Calculated properties

According to r2SCAN with HSE06 band edges, the ZrRuSi/BAs(001) metal-semiconductor junction (remark: this method failed its lab check) has an electron Schottky barrier of 0.77 eV and a hole Schottky barrier of 0.99 eV.
At the r2SCAN+rVV10 level, Fd-3m YRh2(111) on Pm-3m Cu3Au(111) shows an interface separation energy of 3.26 J/m^2, a shortest interfacial contact distance of 2.61 angstrom and a work function difference (YRh2 minus Cu3Au) of -1.36 eV.
According to r2SCAN+rVV10 with HSE06 band edges, HfO2(010) [Pbca] on a monoclinic LuNbO4(010) substrate has a valence band step from LuNbO4 to HfO2 of 0.36 eV and a conduction band step from LuNbO4 to HfO2 of 1.17 eV.
At the r2SCAN+rVV10 with HSE06 band edges level, a cubic NbN(100) contact on tetragonal K2MgH4(001) (remark: this method failed a lab check: a barrier's change between two metals on one substrate) shows an electron Schottky barrier of 1.13 eV and a hole Schottky barrier of 3.47 eV.
At the r2SCAN+rVV10 level, WC-type MoP(0001) on a hexagonal Pd2Si(0001) substrate shows an interface separation energy of 4.40 J/m^2, a shortest interfacial contact distance of 2.71 angstrom and a work function difference (MoP minus Pd2Si) of -0.30 eV.
According to r2SCAN+rVV10, tetragonal ZrO2(001) on an orthorhombic perovskite SrRuO3(101) substrate (remark: this method missed its lab check) has a film's through-thickness static dielectric constant κ of 17.6.
According to r2SCAN+rVV10, δ-Ni2Si(001) on a hexagonal TaS2(0001) substrate has an interface separation energy of 1.58 J/m^2, a shortest interfacial contact distance of 2.10 angstrom and a work function difference (Ni2Si minus TaS2) of -1.37 eV.
At the r2SCAN+rVV10 level, NaCl-type ThSe(100) on a TaN(10-10) [P-6m2] substrate shows an interface separation energy of 1.73 J/m^2, a shortest interfacial contact distance of 2.33 angstrom and a work function difference (ThSe minus TaN) of -2.65 eV.
According to r2SCAN+rVV10 with HSE06 band edges, cubic InSb(110) on an α-Ge3N4(10-10) substrate has a valence band step from Ge3N4 to InSb of 1.43 eV and a conduction band step from Ge3N4 to InSb of -2.31 eV.
At the r2SCAN+rVV10 level, tetragonal CdSnAs2(110) on a chalcopyrite CuAlTe2(110) substrate (remark: not checked against measurements) shows a valence band step from CuAlTe2 to CdSnAs2 of -0.19 eV and a conduction band step from CuAlTe2 to CdSnAs2 of -1.75 eV.
According to DFT-r2SCAN, the GaN–a-SiO1.22N0.52 interface (remark: a learned potential made the glass) has an insulator density of 2.412 g cm⁻³ and an insulator's high-frequency relative permittivity ε∞ of 2.592.
At the r2SCAN+rVV10 with HSE06 band edges level, a cubic Mo3Si(110) contact on orthorhombic P2O5(100) (remark: this method failed a lab check: a barrier's change between two metals on one substrate) shows an electron Schottky barrier of 3.47 eV and a hole Schottky barrier of 4.14 eV.